Simulation summary

## Sr<sub>2</sub>VO(PO<sub>4</sub>)<sub>2</sub> (#9)
hybrid DFT (HSE06) results
calculated band gap: 3.00 eV

## Rb(O2)3 (C2/c)
hybrid DFT (HSE06) results
calculated band gap: 1.02 eV